First-principles data

formula & space group & theory & lowest q = 0 optical phonon frequency ν$_{opt}$ (minus sign if imaginary) [cm-1] \\
\hline
BiIn$_2$SbTe$_6$ & Cm & rVV10 & 31.83 \\